First-principles data

With r2SCAN+SOC, we obtain for the (100) surface of Mn5ZnGa2 [I4/mmm] (3.8 Å film) a net spin moment of 2.26 Bohr magnetons per atom.

Calculations on the (001) surface plane of Nb$_4$CrN$_5$ [#87] (8.6 Å thin film) with HSE yield a net spin moment of 0.33 Bohr magnetons per atom.

Calculations on the (0001) surface plane of TaCo$_3$ [#194] (6.2 Å thin film) with r²SCAN yield a net spin moment of 0.63 Bohr magnetons per atom.

Calculations on the (101) surface plane of CrAl$_4$ [#87] (12.1 Å thin film) with GGA-PBEsol yield a net spin moment of 0.22 Bohr magnetons per atom.

With GGA-PBEsol, we obtain for SrMgCuF$_8$ [#8] a net spin moment of 0.09 Bohr magnetons per atom.

Calculations on a (100) film of Co3Pt2Ni4 (about 11 Å thick (on the ordered crystal's own axes), with Cu for the outermost Ni) with HSE yield a net spin moment of 1.10 Bohr magnetons per atom.

With r²SCAN, we obtain for Ta$_3$Mo$_2$Fe [#123] a net spin moment of 0.16 Bohr magnetons per atom.

With r²SCAN, we obtain for the (11$\bar{2}$0) surface plane of CoNi$_3$ [#187] (4.9 Å thin film) a net spin moment of 1.08 Bohr magnetons per atom.

With GGA-PBEsol, we obtain for YCo$_2$Zn [#160] a net spin moment of 0.54 Bohr magnetons per atom.

With GGA-PBEsol, we obtain for the (10$\bar{1}$0) surface plane of TiCo$_3$ [#194] (10.9 Å thin film) a net spin moment of 0.71 Bohr magnetons per atom.

With GGA-PBEsol, we obtain for the (100) surface of URh2Ge2 [P4/nmm] (4.1 Å film) (remark: not the ground state) a net spin moment of 0.33 Bohr magnetons per atom.

Calculations on the (110) surface plane of Ti$_4$RuCoCu$_2$ [#99] (10.8 Å thin film) with r²SCAN (remark: doubtful) yield a net spin moment of 0.12 Bohr magnetons per atom.